{"compound": "monoclinic MoWSnS₆", "space_group": "No. 8", "system": "uniaxially strained by +2% along [010], zero transverse strain", "method": "LDA", "calculated bandgap energy [eV]": 0.24}